heavily Tl-doped Si3Ge (P-4m2) with 3.12% substitution on the Ge sublattice (3.8×10²⁰ cm⁻³) (ordered-alloy model without spin-orbit coupling, periodic arrangement of neutral dopant atoms, undoped bulk r2SCAN cell dimensions) was studied in r2SCAN meta-GGA (remark: not checked against measurements), where its E_V − E_F equals 0.181 eV and its distance of the Fermi level below the bottom of the conduction band equals 0.591 eV.